Within HSE06 at r²SCAN's lattice, Si on Al's site next to Y on Al's site in wurtzite AlN [P63mc] (charge 0, C1 symmetry) is found to have a mean Si–N distance (defect Si to 3 N neighbours) of 1.793 angstrom.